formula & symmetry & theory & calculated smallest direct gap [eV] \\
\hline
Cd4SeTe3 & P-4m2 & HSE03 & 1.278 \\